Calculated properties

Zr$_6$CN$_5$ [No. 164], constrained to the Ti$_6$CN$_5$ lattice by LDA → density of states within about 0.4 eV of the Fermi level 0.239 states/eV per atom
Y$_3$AlO [No. 221] by HSE06 → density of states within about 0.4 eV of the Fermi level 0.519 states/eV per atom